| Formula | Space group | Case | Functional | Remark | Result |
|---|---|---|---|---|---|
| OH-functionalized amorphous SiO2 at 4.1 OH/nm² | - | etch step (*O)SiF3 + MeOH(g) → *OH + SiF3(OCH3)(g) (MeOH breaking the last Si-O back bond; once the site has reacted with 2 HF), at the Si atom initially coordinated to three F at 1.56, 1.57 and 1.57 Å and one O at 1.60 Å, breaking the 1.60 Å bond, 1.45 nm² supercell | HSE06-D3(BJ)//r2SCAN+rVV10 | r2SCAN+rVV10 missed its lab check on barriers; one patch of a glass that a learned potential made; one site of one small amorphous model; the surface is metastable, as it has a lower form | Ea (from the adsorbed state) 1.21 eV; transition-state energy relative to the separated reactants 0.56 eV; E(TS) − E(adsorbed products) 0.89 eV |
| HfBe2 | P6/mmm | relaxed using the r2SCAN functional | DFT-PBEsol | the lattice has imaginary phonons at 295 K in one or more functionals | ρ₀λ product along a (constant mean free path approximation) 11.0 ×10⁻¹⁶ Ω m²; resistivity–mean free path product for transport along c, constant-λ approximation 6.93 ×10⁻¹⁶ Ω m²; ratio λ/⟨σ⟩ of mean free path to direction-averaged conductivity (constant λ) 9.22 ×10⁻¹⁶ Ω m² |
| non-crystalline In-Zn oxide of metal composition In:Zn = 5:1 | - | In atom (bonded to 6 O; to 5 O without the defect; 2.59 Å from the defect) at interstitial H (charge -1; as a hydroxyl; nearest metals In at 2.5 Å, In at 2.6 Å, In at 2.6 Å, In at 2.7 Å and In at 3.0 Å) | DFT-r2SCAN | not checked against measurements; a learned potential made the glass; it may ionize in a larger cell; metals trap two of the electrons, and in HSE06 such forms are almost never as stable as charge +1; includes a lasting rearrangement of the glass; without the cell's charged background, about 0.2 eV higher per unit of positive charge; with the core hole its sign may differ | initial-state ΔBE(In 1s) vs. the In mean in the defect-free film 0.14 eV; initial-state indium 1s core-electron binding energy minus that of the same atom without the defect -0.07 eV |
| alpha-Al2O3 | R-3c | Ga on Al's site, charge +1, spin 1/2, about C1 symmetry, nucleus: Al with 6 O at 1.83 to 2.03 Å, 2.03 Å from the atom with the most spin | DFT-HSE06 | the isotropic part lacks core polarization | smallest-magnitude principal component of A(²⁷Al) -6.47 MHz; principal ²⁷Al hyperfine coupling of second-largest magnitude -8.43 MHz; principal ²⁷Al hyperfine coupling of largest magnitude -8.84 MHz |